{"compound": "ScCu3In2O6", "space_group": "C2/m, no. 12", "system": "-0.75% uniaxial strain along [100]", "method": "DFT-PBE", "longest Cu–X distance (X = first-shell neighbor) [Å]": 1.849, "average transverse strain [%]": 0.322}
{"compound": "epsilon-Cu3Sn", "space_group": "Pmmn", "system": "-1.5% biaxial strain in the (001) plane", "method": "DFT (LDA)", "longest Cu–X distance (X = first-shell neighbor) [Å]": 3.017, "lattice strain perpendicular to the (001) planes [%]": 2.209}
{"compound": "CuZn2As2O8", "space_group": "P-1, no. 2", "system": "+1.5% biaxial strain in the (010) plane", "method": "DFT-PBEsol", "longest Cu–X distance (X = first-shell neighbor) [Å]": 1.988, "lattice strain perpendicular to the (010) planes [%]": -1.556}
{"compound": "AuCuAl4", "space_group": "Cccm", "system": "+1.2% uniaxial strain along [100]", "method": "DFT-PBEsol", "longest Cu–X distance (X = first-shell neighbor) [Å]": 2.648, "average transverse strain [%]": -0.429}
{"compound": "AlCu", "space_group": "P-1, no. 2", "method": "DFT (r2SCAN)", "longest Cu–X distance (X = first-shell neighbor) [Å]": 2.750}
{"compound": "copper(I) chromite (CuCrO2)", "space_group": "C2/m, no. 12", "system": "at 5 GPa", "method": "DFT-PBEsol", "longest Cu–X distance (X = first-shell neighbor) [Å]": 1.829, "change in cell volume [%]": -3.392}
{"compound": "In3Cu5O4", "space_group": "Cm, no. 8", "system": "at 3 GPa", "method": "DFT (r2SCAN)", "longest Cu–X distance (X = first-shell neighbor) [Å]": 1.873, "change in cell volume [%]": -3.709}
{"compound": "Ti2CuAl", "space_group": "Cmmm, no. 65", "system": "at 6 GPa", "method": "DFT (r2SCAN)", "longest Cu–X distance (X = first-shell neighbor) [Å]": 2.847, "change in cell volume [%]": -4.221}
{"compound": "Cu4Al3", "space_group": "C2/m, no. 12", "system": "+1% biaxial strain in the (001) plane", "method": "DFT (r2SCAN)", "longest Cu–X distance (X = first-shell neighbor) [Å]": 2.766, "lattice strain perpendicular to the (001) planes [%]": -1.472}
{"compound": "distrontium copper trioxide (Sr2CuO3)", "space_group": "Immm, no. 71", "system": "-0.8% biaxial strain in the (001) plane", "method": "DFT-PBE", "longest Cu–X distance (X = first-shell neighbor) [Å]": 1.975, "lattice strain perpendicular to the (001) planes [%]": 0.531}
{"compound": "Cu5AuSn2", "space_group": "Amm2, no. 38", "system": "+0.5% biaxial strain in the (010) plane", "method": "DFT-PBEsol", "longest Cu–X distance (X = first-shell neighbor) [Å]": 3.087}
{"compound": "BaCuF4", "space_group": "Cmc21", "system": "-2% uniaxial strain along [100]", "method": "DFT-PBEsol", "longest Cu–X distance (X = first-shell neighbor) [Å]": 2.138}
{"compound": "NbCoCu", "space_group": "Imma", "system": "-1.6% biaxial strain in the (001) plane", "method": "DFT-PBEsol", "longest Cu–X distance (X = first-shell neighbor) [Å]": 2.386, "lattice strain perpendicular to the (001) planes [%]": 1.704}
{"compound": "Pt3Cu", "space_group": "Pmmm, no. 47", "system": "at 7.5 GPa", "method": "DFT-PBE", "longest Cu–X distance (X = first-shell neighbor) [Å]": 2.740, "change in cell volume [%]": -3.108}
{"compound": "Ir2PtCuAl4", "space_group": "Pm", "system": "-2% uniaxial strain along [100]", "method": "DFT-PBE", "longest Cu–X distance (X = first-shell neighbor) [Å]": 2.896, "average transverse strain [%]": 0.739}
{"compound": "PdAu4Cu3Sn4", "space_group": "C2/m, no. 12", "system": "-3.6% uniaxial strain along [001]", "method": "DFT (r2SCAN)", "longest Cu–X distance (X = first-shell neighbor) [Å]": 2.934, "average transverse strain [%]": 1.139}